DFT results

W$_{4}$S$_{3}$Se$_{5}$ (No. 156); PBE+D3(BJ); mass density 9.001 g/cm³; mean distance to the closest neighbouring atom 2.472 angstrom; lattice parameter a 3.230 angstrom; cell length c 25.05 angstrom; mean W-site bond distance (CN = 6) 2.487 angstrom
Sc2GaN3 (C2/m); LDA (remark: doubtful: it includes the strain energy of another functional's geometry); E$_{f}$ -1.66 eV atom⁻¹
Co-Ru-Al compound CoRuAl$_{2}$ (No. 123); r2SCAN+rVV10; E$_{f}$ -0.61 eV atom⁻¹
lithium silver chloride (LiAg$_{3}$Cl$_{4}$) (No. 12), +3% (001) biaxial strain; PBE+D3(BJ) (remark: doubtful: the differences between the cells may be largely numerical noise or rounding); m$_{e}$* 0.31 mₑ
scandium aluminum nitride (Sc$_{5}$AlN$_{6}$) (No. 157); PBE; mass density 3.579 g/cm³; mean distance to the closest neighbouring atom 2.061 angstrom; lattice parameter a 6.321 angstrom; cell length c 4.503 angstrom; mean Sc-site bond distance (CN = 4) 2.156 angstrom
Ga$_{5}$P$_{3}$As$_{2}$ (No. 160), uniaxial strain ∥ [1$\bar{1}$00]: -3%; PBE; average volume per atom 21.6 Å3/atom
ordered Sn₀.₅Si₀.₅Sb (No. 123); PBEsol; average volume per atom 23.3 Å3/atom
Co2PtNi (Pmmm); PBE; average volume per atom 12.3 Å3/atom
BSb (P63mc); PET-OMat-S (machine-learned potential); bulk modulus K 99 GPa
GaAlAsBi (No. 25); WC (remark: doubtful: it includes the strain energy of another functional's geometry); E$_{f}$ -0.10 eV atom⁻¹
SnGeSe$_{4}$ (No. 10), uniaxial strain ∥ [001]: +2%; PBE+D3(BJ) (remark: doubtful); mean density of states in a window of roughly ±0.2 eV centred on E$_{F}$ 0.154 states/eV per atom
Al4P3As (R3m); PBE; elastic stiffness coefficient c$_{13}$ 39.61 GPa; elastic stiffness coefficient c$_{33}$ 156.6 GPa; elastic stiffness coefficient c$_{44}$ 39.91 GPa; VRH Poisson's ratio 0.259; Vickers hardness (empirical model) 6.832 GPa; v$_{L}$ (polycrystal) 7.225 km/s